Computed values

Compound & System & Method & r_min(Bi–S), charge state q = 0 [Å] & off-center displacement of Bi (charge state 0) [Å] & r_min(Bi–S), charge state q = -1 [Å] & off-center displacement of Bi (charge state -1) [Å] \\
\hline
CdI2-type hafnium disulphide & Bi_{Hf} & HSE06 & 2.67 & 0.01 & 2.70 & 0.01 \\